Calculations on RhAsS (P213) with r2SCAN meta-GGA yield an energy of formation of -0.74 eV per atom. Calculations on Sc2TeSe2 (Immm, orthorhombic) with r2SCAN meta-GGA yield a lattice thermal conductivity along a at 300 K by the Boltzmann equation in r2SCAN of 7.20 W/(m K), a lattice thermal conductivity along b at 300 K by the Boltzmann equation in r2SCAN of 6.67 W/(m K), a lattice thermal conductivity along c at 300 K by the Boltzmann equation in r2SCAN of 4.44 W/(m K), a free path beyond which half of the heat is carried at 300 K by the Boltzmann equation in r2SCAN of 31.4 nm, a mean lattice thermal conductivity with one isotope of each element at 300 K by the Boltzmann equation in r2SCAN of 6.19 W/(m K) and a share of the heat-carrying phonons' scattering that is by four-phonon collisions at 300 K by the Boltzmann equation in r2SCAN of 15.2 %.